First-principles data

r²SCAN gives BaMnSb2 (space group I4/mmm) a density of 5.84 g cm⁻³ and a cohesive energy of 3.40 eV atom⁻¹.